Computed values

4H-SiC, Si_{C} defect, lowest-energy structure taken separately for each charge
functional: HSE06
remark: not checked against measurements
relaxation volume (charge 0): 15.5 Å³
slope of the formation energy with tensile biaxial strain in the (001) plane (charge 0): -402 meV/%
slope of the formation energy with tensile strain under uniaxial stress along [100] (charge 0): -159 meV/%